Task: estimate the HSE06 result for Au3AgIn3Sn2 (C2221).
Answer: ΔEf -0.17 eV/atom

Task: estimate the PBEsol result for Sc3Co2Zn (P4/mmm) (spins alternating (110) planes).
Answer: magnetic moment per atom 0.05 Bohr magnetons per atom